Simulation summary

beryllium zinc selenide BeZnSe₂ (Pmc2₁, orthorhombic)
functional: PET-MAD-S 1.6 (machine-learned potential)
E_f: -0.89 eV per atom

ZrTe2S6 (C2/m)
functional: TM
remark: doubtful: it includes the strain energy of another functional's geometry
E_f: -0.55 eV per atom

platinum palladium telluride PtPdTe₄ (P2₁/c, monoclinic)
functional: TM
remark: doubtful: it includes the strain energy of another functional's geometry
E_f: -0.29 eV per atom

TiMoSi (Ima2)
functional: hybrid DFT (HSE06)
remark: doubtful: it includes the strain energy of another functional's geometry
E_f: -0.59 eV per atom

Lu₆TeS₁₂ (R3̄, rhombohedral)
functional: PET-OMat-S (machine-learned potential)
E_f: -1.53 eV per atom

Cd5SeTe4 (I-4m2)
functional: DFT (PBEsol)
E_f: -0.41 eV per atom

yttrium vanadium oxide YVO₄ (I4₁/amd, tetragonal)
functional: RPA@r2SCAN
E_f: -3.17 eV per atom

Co-Au-Sn compound CoAuSn₄ (P4/mmm, tetragonal)
functional: DFT (PBEsol)
E_f: -0.13 eV per atom

Ba-Na-Cd-In compound Ba₆NaCd₂In₃ (Immm, orthorhombic)
functional: BEEF-vdW
remark: doubtful: it includes the strain energy of another functional's geometry
E_f: -0.34 eV per atom

GaB₂NP₂ (P3m1, trigonal)
functional: RPA@r2SCAN
E_f: -0.53 eV per atom

Rb-K-Li-Bi compound RbKLiBi (P2₁/m, monoclinic)
functional: WC
E_f: -0.43 eV per atom

SrBaSbI (R3m, rhombohedral)
functional: DFT (r2SCAN)
E_f: -1.69 eV per atom

Ti-Ir-Al compound TiIr₄Al₅ (P4/mmm, tetragonal)
functional: DFT (r2SCAN)
E_f: -0.92 eV per atom

Sr-Al-Y compound SrAl₂Y (Fm3̄m, cubic)
functional: PET-OMat-S (machine-learned potential)
E_f: -0.18 eV per atom

Sc-Ag-Cu compound Sc₂AgCu (Cmcm, orthorhombic)
functional: PET-OMat-S (machine-learned potential)
E_f: -0.26 eV per atom

manganese aluminum germanide Mn₂AlGe (I4mm, tetragonal)
functional: hybrid DFT (HSE06)
E_f: 0.78 eV per atom

niobium nitride Nb₂N (Pnnm, orthorhombic)
functional: hybrid DFT (HSE06)
remark: doubtful: it includes the strain energy of another functional's geometry
E_f: -1.01 eV per atom
experiment: Nb2N (phase not stated): formation enthalpy = -59.9 kcal/mol (298 K)

Al₃PtLa₂CaGe₂ (Amm2, orthorhombic)
functional: hybrid DFT (HSE06)
E_f: -0.90 eV per atom

SnCu₂MgSe₃Te (Cm, monoclinic)
functional: N12
E_f: -0.39 eV per atom

Ca2GeAl (Cmcm)
functional: DFT (r2SCAN)
E_f: -0.50 eV per atom

PbGe5 (P3m1)
functional: DFT (LDA)
E_f: 0.12 eV per atom

tetragonal Ni₃Ta
functional: SCAN
E_f: -0.35 eV per atom

Mo-Ni-Cu compound MoNiCu (I4mm, tetragonal)
functional: DFT (PBEsol)
E_f: 0.06 eV per atom

ilmenite-type SnMgO₃
functional: DFT (r2SCAN)
E_f: -2.35 eV per atom

Ta-Nb-Ir compound TaNb₅Ir₂ (I4/mmm, tetragonal)
functional: PET-OMat-S (machine-learned potential)
E_f: -0.26 eV per atom

Al8P3As4Sb (Pm)
functional: DFT (r2SCAN)
E_f: -0.60 eV per atom

CaSr₃N₂Br₂ (Pm, monoclinic)
functional: PET-OMAD-S (machine-learned potential)
E_f: -1.45 eV per atom

Sr-Ni-Au compound SrNiAu₂ (R3m, rhombohedral)
functional: LAK
remark: doubtful: it includes the strain energy of another functional's geometry
E_f: -0.33 eV per atom

Y-Ir-Ga compound Y₂IrGa₃ (Cm, monoclinic)
functional: DFT (r2SCAN)
E_f: -0.84 eV per atom

Sn₄Te₄SSe₃ (Cm, monoclinic)
functional: DFT (LDA)
remark: doubtful: it includes the strain energy of another functional's geometry
E_f: -0.22 eV per atom

TiGe₃C₄ (P3m1, trigonal)
functional: PET-MAD-S 1.6 (machine-learned potential)
E_f: 0.22 eV per atom

Au₃PSe₄ (Pmn2₁, orthorhombic)
functional: PET-MAD-S 1.6 (machine-learned potential)
E_f: -0.01 eV per atom